First-principles data

1. CH3NH(a) → CH2NH(a) + H(a) on the Mo(110) facet: r²SCAN+rVV10//rev-vdW-DF2 (remark: the same calculation in rev-vdW-DF2 missed its lab check) forward activation barrier from the adsorbed reactant 0.64 eV
2. LaF3 surface with (0001) orientation, reaction La(NMe2)* + F* + HNMe2(g) → La(NMe2)2* + HF(g) at a top La atom (originally bonded to 9 F), surface area of 1.33 nm² per cell: HSE06-D3(BJ)//r²SCAN+rVV10 (remark: not checked against measurements; a state may be metastable) reaction energy for uptake of the ligand 1.61 eV
3. InGaZnO4 (IGZO) (No. 10), lithium–vacancy defect pair (LiZn–VO), Ga and Zn ordered in rows, charge 0, spin 1/2, on the O site with 3 In and 1 Zn at a mean 2.12 Å, about Cs symmetry, nucleus: Zn with 4 O at 1.97 to 2.03 Å, 4.85 Å from the atom with the most spin: HSE (remark: this charge is never the stable one; the isotropic part lacks core polarization) ⁶⁷Zn principal hyperfine coupling constant (smallest in magnitude) 9.20 MHz, middle ⁶⁷Zn A-tensor principal value (ordered by magnitude) 9.54 MHz, largest-magnitude principal value of the ⁶⁷Zn hyperfine tensor 10.5 MHz
4. non-crystalline SiOCN with 11 atom % H (represented by Si40O40N18C10H14), reaction Si-N + NH3 → Si-NH2 + H-N of one molecule with one Si-N bond, one typical site, d(Si–N) = 1.77 Å, ∠Si–N–Si = 107° and 122° to this bond, attacked Si coordination 1 O + 2 N + 1 C, leaving N coordination 3 Si: transition-state theory on r²SCAN+rVV10 (remark: not checked against measurements; the glass is a bond-switching model; other bonds change too; may be several orders of magnitude too high; includes the molecule's move from another atom, where it may react more easily; leaves out any barrier to the bond's final parting; no tunnelling or back reaction) log10 of the first-order rate constant in s⁻¹ at 25 °C for a molecule adjacent to the bond -18.4
5. gaseous SnF4(C2H4), name: (ethylene)tetrafluorotin: ωB97M-V//ωB97X-D3(BJ) energy of the optimised cation (weakly bound fragments) relative to the cation at the neutral geometry -1.57 eV, energy of the optimised anion relative to the vertically formed anion -1.15 eV
6. In-Ga-Zn oxide (amorphous, 1:3:6 metal atomic ratio), Zn atom (neighbours O at 2.01, 2.04, 2.05 and 2.33 Å; H at 1.64 Å; nearest metal Zn at 2.67 Å; 1.64 Å from the defect) at interstitial H (charge -1; as H on metal; nearest metals Zn at 1.6 Å, Zn at 1.7 Å, Zn at 2.7 Å, Zn at 3.0 Å and Zn at 3.0 Å): LAK ΔSCF on r²SCAN geometries (remark: not checked against measurements; a learned potential made the glass; usually not the lowest form at this charge; without the cell's charged background, about 0.2 eV higher per unit of positive charge) Zn 2p XPS binding energy shift vs. the mean over Zn atoms in the defect-free film 0.37 eV
7. OH⁻-induced Si–Si bond breaking in SiH(OSiH3)2–SiH3 in water (cluster model for native silicon oxide), 3 additional explicit water molecules, 1 M etchant, associative mechanism: LC-ωPBE-D3(BJ)/SMD//B3LYP-D4 (remark: this method missed its lab check; in ωB97M-V/SMD it lies below a neighboring minimum, so is no barrier from that side) G_rel of the Si–O bond-forming, H-transfer transition state TS1 (25 °C, zero at separated reactants) 41.9 kJ mol⁻¹, G(TS3, H transfer) − G(isolated reactants) at 25 °C -0.5 kJ mol⁻¹
8. AlMe3 adsorbed on Ge(100)-(2×1), with one OH and one H on each dimer, and every OH on the same side of the row, coverage 0.78 per nm², intact: rev-vdW-DF2//r²SCAN+rVV10 (remark: not checked against measurements; counts from the monomer, though the vapour can be largely dimers; at best metastable, as a reacted form is lower in r2SCAN+rVV10) adsorption energy, negative when adsorption is favourable -1.36 eV
9. gaseous In(CF3)2, name: bis(trifluoromethyl)indium: binary-encounter-Bethe (BEB) theory on Hartree-Fock orbitals with an ωB97M-V threshold (remark: not checked against measurements) Maxwell-averaged electron ionisation rate coefficient ⟨σv⟩ at T_e = 2 eV 1.7e-16 m³/s, Maxwell-averaged electron ionisation rate coefficient ⟨σv⟩ at T_e = 3 eV 1.2e-15 m³/s, Maxwell-averaged electron ionisation rate coefficient ⟨σv⟩ at T_e = 5 eV 8e-15 m³/s, Maxwell-averaged electron ionisation rate coefficient ⟨σv⟩ at T_e = 10 eV 5.1e-14 m³/s
10. amorphous HfO2 with 6.7 OH per nm², reaction O-H* + MoCl5 → O-MoCl4* + HCl at a full inhibitor layer of butylphosphonic acid (bound by BuPO3H2 + OH* → PC4H10O3* + H2O; 3.3 per nm²), less one molecule per cell,, 1.19 nm² cell, gas at 10 Pa: transition-state theory on optB88-vdW//r²SCAN+rVV10 (remark: not checked against measurements; a product has no bond to the surface, and might desorb; from a constrained structure, not a true saddle; one patch of a glass that a learned potential made; with estimated vibrations) log10 k_r (reverse reaction, k_r in s⁻¹) at 400 °C 7.4
11. reaction Ru(EtCp)2* + O* → Ru(cyclo[C(CH2CH3)CCHCHCH])(EtCp)* + OH* on Ru(10-15): rev-vdW-DF2 (remark: this method puts whole depositions too far uphill) reaction energy for separately adsorbed reactants and products -1.92 eV
12. CuAu-I GaAlAs2, aluminum-site copper (CuAl), atomically ordered alloy: HSE (remark: may be too deep; this method missed its lab check on levels) zero-phonon transition energy for electron capture by the q = -1 defect 0.84 eV, reorganization energy for electron capture by the q = -1 defect 0.13 eV, mean phonon energy ħω for electron capture at q = -1 32 meV, lower-bound estimate of the Huang–Rhys parameter S for electron trapping in charge state -1 4.0, classical barrier for nonradiative electron capture in the -1 charge state 0.99 eV, peak emission energy E_em for electron capture at charge -1 (if radiative) 0.71 eV
13. gas-phase electron-impact dissociative ionization e + SiH(NSi2H6) → Si(NSi2H6)⁺ + H + 2e: CCSD(T)//ωB97X-D3(BJ) (remark: not checked against measurements) reaction threshold energy from thermochemistry at 0 K 9.52 eV
14. ZrSi (zirconium monosilicide) (No. 63), randomly distributed Zr_Si substitutional defects, 12% of Si sites, equivalent to 6.2 per 100 total lattice sites, no thermal vibrations, isotropic average: r²SCAN + Kubo-Greenwood on PBEsol geometries (remark: not checked against measurements) ρ_0 172 μΩ·cm, concentration-normalised residual resistivity of the defects 28 μΩ cm per % of sites
15. reaction star-C4* → CCC* + C* on Si-terminated MnP-type RhSi(011) (axes b < a < c), star-C4: three bare carbon atoms around a fourth: rev-vdW-DF2 C···C distance in the TS, breaking bond 2.03 Å, magnitude of the TS imaginary frequency with the slab atoms held fixed 468 cm-1, transition-state net Bader charge of the adsorbate -3.01 e, ΔE_ZPE‡ for the forward reaction -0.06 eV
16. one Se atom on unsupported defective graphene (single C vacancy): RPBE-D3(0) on r²SCAN+rVV10 geometries (remark: r2SCAN+rVV10 missed the one such barrier measured; partly strain, at r2SCAN+rVV10's lattice constant) energy at the translocation transition state referenced to the gas-phase atom -1.07 eV